Calculated properties

Q: What does HSE06 hybrid DFT give for a neutral S vacancy (V_S) (site 1 of 3) in Sn3Ge4S3Te4 (Cm) (supercell size: 42 atoms, reference: pure elements) (remark: doubtful: it includes the strain energy of another functional's geometry)?
A: The ΔEf is 2.3 eV.

Q: What does vdW-DF3-opt2 give for Rb2NbBr2I4 (C2/m)?
A: The DOS near EF (about ±0.4 eV) is 0.778 states/eV per atom.

Q: What does r2SCAN meta-GGA give for Zr2SnGe (Pmc2_1)?
A: The DOS near EF (about ±0.4 eV) is 0.338 states/eV per atom.

Q: What does rVV10 give for Tc substituting for Mn in MnCoO4 (C2/m) (1 in 6)?
A: The DOS near EF (about ±0.4 eV) is 0.505 states/eV per atom, the spin polarization near EF is 61.96 %, the net μ_spin per cell is 12 Bohr magnetons and the maximum local spin moment is 2.511 Bohr magnetons.